Crystal, Space group, Method, Result
MgAl2SnO6, R3, r²SCAN, Mg-site Vzz 0.98 ×10²¹ V/m²; Mg quadrupolar asymmetry parameter ηQ 0.00; Mg quadrupolar coupling constant CQ (absolute value) 4.72 MHz; highest NQR transition frequency for Mg 1.42 MHz; Sn-site Vzz 5.67 ×10²¹ V/m²; Sn quadrupolar asymmetry parameter ηQ 0.00
FeTiIrO6, P-31c, r²SCAN+U, O-site Vzz 7.76 ×10²¹ V/m²; O quadrupolar asymmetry parameter ηQ 0.48; O quadrupolar coupling constant CQ (absolute value) 4.80 MHz; highest NQR transition frequency for O 1.38 MHz
C12H18Au2CuN6, P21, r²SCAN+rVV10, Cu-site Vzz -12.1 ×10²¹ V/m²; Cu quadrupolar asymmetry parameter ηQ 0.24; Cu quadrupolar coupling constant CQ (absolute value) 64.1 MHz; highest NQR transition frequency for Cu 32.4 MHz
ScRu3Ga2, Cmmm, r²SCAN, Sc-site Vzz -1.10 ×10²¹ V/m²; Sc quadrupolar asymmetry parameter ηQ 0.71; Sc quadrupolar coupling constant CQ (absolute value) 5.83 MHz; highest NQR transition frequency for Sc 1.18 MHz; Ga-site Vzz -2.18 ×10²¹ V/m²; Ga quadrupolar asymmetry parameter ηQ 0.51
K2LiGaBi2, Ibam, r²SCAN+rVV10, K-site Vzz -0.88 ×10²¹ V/m²; K quadrupolar asymmetry parameter ηQ 0.32; K quadrupolar coupling constant CQ (absolute value) 1.28 MHz; highest NQR transition frequency for K 0.649 MHz; Li-site Vzz -0.06 ×10²¹ V/m²; Li quadrupolar asymmetry parameter ηQ 0.55
Cu3Ti2Ta2O12, C2/m, r²SCAN+U, Ti-site Vzz -1.25 ×10²¹ V/m²; Ti quadrupolar asymmetry parameter ηQ 0.74; Ti quadrupolar coupling constant CQ (absolute value) 7.47 MHz; highest NQR transition frequency for Ti 1.51 MHz; Ta-site Vzz -7.30 ×10²¹ V/m²; Ta quadrupolar asymmetry parameter ηQ 0.97
Y2Ni3RuP4, P-4m2, r²SCAN, Y-site Vzz 1.03 ×10²¹ V/m²; Y quadrupolar asymmetry parameter ηQ 0.37; Ru-site Vzz -7.57 ×10²¹ V/m²; Ru quadrupolar asymmetry parameter ηQ 0.00; Ru quadrupolar coupling constant CQ (absolute value) 84.2 MHz; highest NQR transition frequency for Ru 25.3 MHz
Ba4MnTa3O12, Im-3m, r²SCAN+U, Ba-site Vzz -1.49 ×10²¹ V/m²; Ba quadrupolar asymmetry parameter ηQ 0.00; Ba quadrupolar coupling constant CQ (absolute value) 8.48 MHz; highest NQR transition frequency for Ba 4.24 MHz; Mn-site Vzz 0.00 ×10²¹ V/m²; Ta-site Vzz -42.3 ×10²¹ V/m²
C9H21AuBr5P, Cc, r²SCAN+rVV10, P-site Vzz 4.11 ×10²¹ V/m²; P quadrupolar asymmetry parameter ηQ 0.08
C32H28Br2N8O2, P-1, r²SCAN+rVV10, O-site Vzz 19.8 ×10²¹ V/m²; O quadrupolar asymmetry parameter ηQ 0.17; O quadrupolar coupling constant CQ (absolute value) 12.3 MHz; highest NQR transition frequency for O 3.65 MHz; Br-site Vzz 73.2 ×10²¹ V/m²; Br quadrupolar asymmetry parameter ηQ 0.10
KSrMoF6, P-31c, r²SCAN+U, K-site Vzz 1.17 ×10²¹ V/m²; K quadrupolar asymmetry parameter ηQ 0.00; K quadrupolar coupling constant CQ (absolute value) 1.70 MHz; highest NQR transition frequency for K 0.851 MHz; Sr-site Vzz 8.38 ×10²¹ V/m²; Sr quadrupolar asymmetry parameter ηQ 0.00
CuFeIrO6, C2/c, r²SCAN+U, Cu-site Vzz -16.1 ×10²¹ V/m²; Cu quadrupolar asymmetry parameter ηQ 0.81; Cu quadrupolar coupling constant CQ (absolute value) 85.8 MHz; highest NQR transition frequency for Cu 47.3 MHz; Fe-site Vzz 1.18 ×10²¹ V/m²; Fe quadrupolar asymmetry parameter ηQ 0.41
BaRhZn2In, P4/mmm, r²SCAN, Ba-site Vzz -0.68 ×10²¹ V/m²; Ba quadrupolar asymmetry parameter ηQ 0.00; Ba quadrupolar coupling constant CQ (absolute value) 3.87 MHz; highest NQR transition frequency for Ba 1.94 MHz; Rh-site Vzz 1.40 ×10²¹ V/m²; Rh quadrupolar asymmetry parameter ηQ 0.00
K3Y3TiS8, R-3m, r²SCAN+rVV10, K-site Vzz -2.29 ×10²¹ V/m²; K quadrupolar asymmetry parameter ηQ 0.09; K quadrupolar coupling constant CQ (absolute value) 3.34 MHz; highest NQR transition frequency for K 1.67 MHz; Y-site Vzz 3.40 ×10²¹ V/m²; Y quadrupolar asymmetry parameter ηQ 0.11
PaOI, R-3m, r²SCAN+rVV10, O-site Vzz 1.52 ×10²¹ V/m²; O quadrupolar asymmetry parameter ηQ 0.05; O quadrupolar coupling constant CQ (absolute value) 0.943 MHz; highest NQR transition frequency for O 0.283 MHz; I-site Vzz 9.88 ×10²¹ V/m²; I quadrupolar asymmetry parameter ηQ 0.06
K2BaHgSb2, Pmc21, r²SCAN+rVV10, Ba-site Vzz 5.09 ×10²¹ V/m²; Ba quadrupolar asymmetry parameter ηQ 0.05; Ba quadrupolar coupling constant CQ (absolute value) 29.1 MHz; highest NQR transition frequency for Ba 14.5 MHz